trigonal Sc2InAl3N6 (P-3m1) (+1.6% biaxial strain in the (0001) plane, other dimensions held) was studied in GAM, where its calculated min. direct gap equals 1.948 eV. Within PBE0+SOC, tetragonal Al2GeS (I-42d) (-1.5% biaxial strain in the (110) plane) is found to have a calculated min. direct gap of 2.642 eV, a strain energy per atom of 4.625 meV per atom and an average in-plane normal stress (+ tensile, − compressive) of -2.278 GPa. Within r2SCAN, Mg3ZnO4 (P-43m) is found to have a calculated min. direct gap of 3.372 eV. Within HSE06, orthorhombic SnSTe (I2_12_12_1) (-3% uniaxial strain along [100]) is found to have a calculated min. direct gap of 1.782 eV, a strain energy per atom of 1.719 meV per atom and a stress along the uniaxial loading direction (positive for tension) of -0.510 GPa.